[GGA-PBEsol] Zr2GaC (R-3m, No. 166): wavenumber of the lowest-lying optical phonon at the Brillouin zone centre (negative if imaginary) = 122.6 cm⁻¹, 300 K lattice-scattering resistivity in the basal plane = 15.74 μΩ cm, c-axis ρe-ph at 300 K = 50.76 μΩ cm, EPC constant λ = 0.320, electronic MFP λe (T = 300 K) = 8.703 nm
[PET-MAD-S 1.6 (machine-learned potential)] ordered Zn0.2Hg0.8S0.2Se0.8 (Imm2, No. 44): wavenumber of the lowest-lying optical phonon at the Brillouin zone centre (negative if imaginary) = 14.67 cm⁻¹